Calculations on MoIBr3 (#2) with r2SCAN+rVV10 yield a site magnetic moment (max.) of 1.88 μ_B, a saturation magnetization of 0.00 T and an energy gain of the FM state over the most stable alternative spin configuration of -118 meV per magnetic atom.
Calculations on MnLiAs (#93) with a study of an altermagnet's splitting in HSE06 (with r2SCAN's k-mesh correction) yield a mean AM spin splitting at the HSE06 level of 0.033 eV.
With r2SCAN+rVV10, we obtain for chalcopyrite InAuS2 a total magnetic moment per atom of 0.00 μ_B/atom.
With r2SCAN+rVV10, we obtain for FeMnCsSe3 (#40) a volumetric mass density of 4.69 g/cm³ and an energy relative to the most stable decomposition products of 47 meV per atom.